Crystal & Symmetry & System & Functional & Formation energy [eV] \\
\hline
La$_5$PSe$_4$ & I4/mmm, no. 139 & neutral lanthanum vacancy (next to 1 P and 5 Se), supercell size: 30 atoms, reference: pure elements & r2SCAN & 2.69 \\